Computed values

PBEsol run on CrNpO6 (P42/m) finished: volumetric mass density = 3.99 g/cm³, Fermi-level density of states = 0.92 per eV per atom
r2SCAN run on Si2O3(OH)2·3H2O (P1, #1) finished: atomic volume = 11.3 A^3/atom